Simulation summary

compound & symmetry & system & functional & remark & surface energy per unit area [J/m2] & experiment \\
\hline
olivine-type LiO$_4$ScSi(121) & - & - & r2SCAN+rVV10 & - & 1.44 & - \\
RbSH & P21/m & (100) surface & r2SCAN meta-GGA & - & 0.18 & - \\
hexagonal Al$_9$Ni$_2$Sr(0001) & #191 & without spin polarization & r2SCAN meta-GGA & - & 1.15 & - \\
InNb3O9 & P21/c & (011) surface & r2SCAN+rVV10 & - & 1.14 & - \\
trigonal CdCl$_6$Mn$_2$(0001) & #162 & - & r2SCAN+rVV10 & - & 0.10 & - \\
6H-Ba$_4$O$_9$Ta$_2$(0001) & #176 & - & r2SCAN meta-GGA & - & 0.68 & - \\
monoclinic N$_3$Sc$_2$Ti$_2$(101) & #12 & - & r2SCAN meta-GGA & - & 1.81 & - \\
orthorhombic CdCsErTe$_3$(010) & #63 & - & r2SCAN+rVV10 & - & 0.29 & - \\
bismutocolumbite (BiNbO$_4$) & - & (001) surface plane & r2SCAN meta-GGA & - & 0.80 & - \\
triclinic InMoO$_3$(101) & #2 & - & r2SCAN+U & - & 0.65 & - \\
tetragonal Hf$_6$OSn$_2$(101) & #128 & - & r2SCAN meta-GGA & - & 1.27 & - \\
CaThNb2O8 & C2 & (22-1) surface & r2SCAN meta-GGA & - & 1.08 & - \\
tetragonal ordered YSe$_{0.8}$S$_{0.2}$(001) & #139 & - & r2SCAN+rVV10 & - & 0.57 & - \\
NaSn3Se4 & I4/mmm & (001) surface & r2SCAN+rVV10 & - & 0.34 & - \\
LiNd2S3 & C2/m & (131) surface & r2SCAN meta-GGA & - & 0.54 & - \\
wurtzite InP & P63mc & (10-10) surface & r2SCAN meta-GGA & - & 0.63 & InP (F-43m): surface energy = 0.86 J/m² ((110) face, fracture surface energy) \\
AgCu2AsTe4 & I-42m & (111) surface & r2SCAN+rVV10 & - & 0.44 & - \\
rhombohedral Al$_2$CN$_2$Ti$_5$(01$\bar{1}$2) & #166 & - & r2SCAN meta-GGA & - & 1.88 & - \\
La2Pd3Si & R-3m & (10-14) surface & r2SCAN meta-GGA & - & 1.04 & - \\
orthorhombic CdCu$_2$Se$_2$SiTe$_2$(113) & #42 & - & r2SCAN+rVV10 & - & 0.52 & - \\
SrAu2GeSe4 & I222 & (001) surface & r2SCAN+rVV10 & - & 0.22 & - \\
fluoborite (BF$_3$Mg$_3$O$_3$) & - & (10$\bar{1}$0) surface plane & r2SCAN meta-GGA & - & 0.94 & - \\
monoclinic InS$_4$Zr$_2$(001) & #10 & - & r2SCAN+rVV10 & - & 0.17 & - \\
hexagonal BF$_2$O$_3$RaSc(10$\bar{1}$2) & #190 & - & r2SCAN meta-GGA & perhaps lowered by a distortion & 0.69 & - \\
triclinic OZnZr$_6$(121) & #2 & - & r2SCAN meta-GGA & - & 1.63 & - \\
orthorhombic ordered Ag$_2$Se$_{2.5}$S$_{0.5}$(101) & #59 & - & r2SCAN meta-GGA & - & 0.25 & - \\
hexagonal Hf$_2$NZn(10$\bar{1}$1) & #194 & - & r2SCAN+rVV10 & - & 2.00 & - \\
orthorhombic Co$_2$FeO$_4$(001) & #74 & - & r2SCAN meta-GGA & may be polar & 1.38 & - \\
monoclinic O$_9$TlV$_3$(11$\bar{2}$) & #15 & - & r2SCAN meta-GGA & may be polar & 0.60 & - \\
zinc blende MnS(211) & - & - & r2SCAN+rVV10 & may be polar & 1.26 & - \\
cubic PtSnTe(211) & #198 & - & r2SCAN meta-GGA & may be polar & 0.92 & - \\
monoclinic CaN$_{10}$Si$_7$(100) & #7 & - & r2SCAN+rVV10 & may be polar & 2.32 & - \\